First-principles data

RhIr3Nb4 (space group Pmmm, no. 47) by DFT-LDA (remark: doubtful: it includes the strain energy of another functional's geometry) -> energy of formation -0.5 eV/atom
Pb2Ag2Y (space group I4/mmm, no. 139) by GGA-PBEsol -> energy of formation -0.1 eV/atom
copper(II) sulphide (CuS) (space group C2/m, no. 12) by r²SCAN -> energy of formation -0.2 eV/atom; vs measured: CuS (P63/mmc): formation enthalpy -53.1 kJ/mol (298 K)
NbBiBa2O6 (space group C2/m, no. 12) by GGA-PBEsol -> energy of formation -2.6 eV/atom
Ga8Te3Se (space group Amm2) by MACE-MPA-0 (machine-learned potential) -> energy of formation -0.1 eV/atom
W4S6TeSe (space group Pm, no. 6) by vdW-DF2 (remark: doubtful: it includes the strain energy of another functional's geometry) -> energy of formation -0.6 eV/atom
Al5Pd3Ru3Ge (space group Cmm2, no. 35) by AM05 (remark: doubtful: it includes the strain energy of another functional's geometry) -> energy of formation -0.8 eV/atom
Hf5Fe4Cu (space group P4/mmm) by r²SCAN (remark: doubtful: it includes the strain energy of another functional's geometry) -> energy of formation -0.1 eV/atom